formula; system; theory; remark; result
reaction CH3C(O)2CHC(CH)O* + O* → CH3C(O)2CHC(C)O* + OH* on the Ir(100) surface; -; harmonic transition-state theory on optB88-vdW//rev-vdW-DF2; the same calculation in rev-vdW-DF2 missed its lab check on barriers; "log10 of the forward rate constant in s⁻¹ at 200 °C, per site at unit coverages 2.9; log10 of the forward rate constant in s⁻¹ at 300 °C, per site at unit coverages 4.6; log10 of the forward rate constant in s⁻¹ at 400 °C, per site at unit coverages 5.9; log10 of the reverse rate constant in s⁻¹ at 300 °C, per site at unit coverages 4.1"
the reaction SiF3CH3* → CH3* + SiF3* on Si/Ti-terminated C54-TiSi2(131) (axes a < b < c); -; harmonic transition-state theory on r2SCAN+rVV10//rev-vdW-DF2; "the same calculation in rev-vdW-DF2 missed its lab check on barriers; DFT didn't follow the whole path"; "log10 of the forward rate coefficient in s⁻¹ at 200 °C 0.6; log10 of the forward rate coefficient in s⁻¹ at 300 °C 2.4; log10 of the forward rate coefficient in s⁻¹ at 400 °C 3.8; log10 of the reverse rate constant in s⁻¹ at 300 °C, per site at unit coverages -0.3; base-10 logarithm of the reactive sticking coefficient at 300 °C -6.0"
reaction AlH(CH3)2* → Al(CH3)2* + H* on Al-terminated RuAl(100) precovered with 2.5 acac per nm²; 1.61 nm² cell, acac: acetylacetonate; harmonic transition-state theory on optB88-vdW//rev-vdW-DF2; "the same calculation in rev-vdW-DF2 missed its lab check on clean surfaces' barriers; the barrier may be too high, as the path starts above the reactants' lowest state; the layer rearranges into a higher form than its reference, and a lower one may exist"; "log10 of the forward rate coefficient in s⁻¹ at 200 °C -2.8; log10 of the forward rate coefficient in s⁻¹ at 300 °C 0.1; log10 of the forward rate coefficient in s⁻¹ at 400 °C 2.2; log10 of the reverse rate constant in s⁻¹ at 300 °C, per site at unit coverages 0.3; log10 γ (reaction probability per gas-phase collision with the surface, no blocking by the layer, 300 °C) -5.5"
AlH(CH3)I* → Al(CH3)I* + H*, Al/Cu-terminated θ-CuAl2(101); -; harmonic transition-state theory on r2SCAN+rVV10//rev-vdW-DF2; the same calculation in rev-vdW-DF2 missed its lab check on barriers; "log10 of the forward rate coefficient in s⁻¹ at 200 °C 10.9; log10 of the forward rate coefficient in s⁻¹ at 300 °C 11.4; log10 of the forward rate coefficient in s⁻¹ at 400 °C 11.7; log10 of the reverse rate constant in s⁻¹ at 300 °C, per site at unit coverages 9.6; base-10 logarithm of the reactive sticking coefficient at 300 °C 0.0"
elementary step HI_ad → H_ad + I_ad on the Rh(111) surface in the presence of 3.0 coadsorbed PF3 per nm²; 1.01 nm² cell; harmonic transition-state theory on RPBE//rev-vdW-DF2; the saddle is mainly another motion than the bond's breaking; "log10 of the forward rate coefficient in s⁻¹ at 200 °C 13.0; log10 of the forward rate coefficient in s⁻¹ at 300 °C 13.1; log10 of the forward rate coefficient in s⁻¹ at 400 °C 13.1; log10 of the reverse rate constant in s⁻¹ at 300 °C, per site at unit coverages -1.6"
surface reaction SiCl4_ad → SiCl3_ad + Cl_ad on Si-terminated WSi2(112) (tetragonal phase) in the presence of 7.2 coadsorbed N per nm²; 1.24 nm² cell; harmonic transition-state theory on optB88-vdW//rev-vdW-DF2; "the same calculation in rev-vdW-DF2 missed its lab check on clean surfaces' barriers; the surface itself rearranges; the barrier may be too high, as the path starts above the reactants' lowest state; the saddle has no imaginary mode on a rigid slab; the layer rearranges into a higher form than its reference, and a lower one may exist"; "log10 of the forward rate coefficient in s⁻¹ at 200 °C -1.0; log10 of the forward rate coefficient in s⁻¹ at 300 °C 1.3; log10 of the forward rate coefficient in s⁻¹ at 400 °C 2.9; log10 of the reverse rate constant in s⁻¹ at 300 °C, per site at unit coverages -9.7"
reaction AlH3(N(CH3)3)* → AlH2(N(CH3)3)* + H* on Al-terminated D023-ZrAl3(110); -; harmonic transition-state theory on r2SCAN+rVV10//rev-vdW-DF2; "the same calculation in rev-vdW-DF2 missed its lab check on barriers; only an estimate, as no saddle converged"; "log10 of the forward rate coefficient in s⁻¹ at 200 °C 11.9; log10 of the forward rate coefficient in s⁻¹ at 300 °C 12.0; log10 of the forward rate coefficient in s⁻¹ at 400 °C 12.1; log10 of the reverse rate constant in s⁻¹ at 300 °C, per site at unit coverages 10.8; base-10 logarithm of the reactive sticking coefficient at 300 °C 0.0"
CH3O* → CH3* + O* on Hf/N-terminated HfN(100); -; harmonic transition-state theory on rev-vdW-DF2; this method missed its lab check on barriers; "log10 of the forward rate coefficient in s⁻¹ at 200 °C -8.1; log10 of the forward rate coefficient in s⁻¹ at 300 °C -4.5; log10 of the forward rate coefficient in s⁻¹ at 400 °C -2.0; log10 of the reverse rate constant in s⁻¹ at 300 °C, per site at unit coverages -9.2"